DFT results

Task: estimate the DFT-HSE06 result for an O vacancy near the interface of HfO2 on Ge(001) (4.6 Å into the amorphous HfO2 from interface 1, the upper (001) face of Ge against HfO2, at a site bonded to 3 Hf) (remark: one site in one model; shallow levels aren't counted; includes a wider rearrangement of the stack; a lower structure may be missing).
Answer: Fermi-level-independent charge state within the band gap of Ge 2 e

Task: estimate the DFT-r2SCAN result for an O vacancy near the interface of SiO2 on Ge(001) (4.0 Å into the amorphous SiO2 from interface 2, at a site bonded to 2 Si) (remark: one site in one model; shallow levels aren't counted).
Answer: Fermi-level-independent charge state within the band gap of Ge 0.00 e